tetragonal PbAg₂BaF₈ [I4̄] | DFT (r2SCAN) | hole effective mass mh* in the (001) plane 6.5 m₀ | mh* along c 12 m₀
orthorhombic Ac₂SrH₈ [Immm] | DFT (r2SCAN) | hole effective mass along the a axis 0.33 m₀ | mh* along c 0.95 m₀ | hole effective mass along b 1.2 m₀
tetragonal HgAg₂SiS₄ [I4̄2m] | DFT (r2SCAN) | hole effective mass mh* in the (001) plane 0.74 m₀
La3NiGaS7 [P63] | DFT (r2SCAN) | hole effective mass mh* in the (001) plane 4.5 m₀ | mh* along c 3.5 m₀
BaCaZnBi2 [Cmc21] | r2SCAN+rVV10 | mh* along c 0.13 m₀ | hole effective mass along the a axis 0.64 m₀ | hole effective mass along b 0.73 m₀
monoclinic manganese phosphorus triselenide [C2/m] | r2SCAN+rVV10 | effective mass of holes in a direction inclined at 7° to [101] 0.83 m₀ | hole effective mass along b 1.1 m₀ | effective mass of holes in a direction inclined at 14° to [101̄] 7.3 m₀
trigonal BaTlIO₆ [P3̄1c] | DFT (r2SCAN) | hole effective mass mh* in the (001) plane 11 m₀ | mh* along c 10 m₀
orthorhombic TaCuK₂Se₄ [Fddd] | r2SCAN+rVV10 | hole effective mass along the a axis 0.91 m₀ | hole effective mass along b 2.5 m₀ | mh* along c 11 m₀